Simulation summary

DFT-r2SCAN predicts that PbSnSSe (Pmm2) (shear strain of +1.5% between the [010] and [100] directions) has a frequency of the lowest Γ-point optical mode (negative values denote imaginary frequencies) of -37.00 cm^-1.